Compound, Space group, Method, Atomic volume [Å³/atom]
monoclinic AlBr4I, #12, rev-vdW-DF2, 37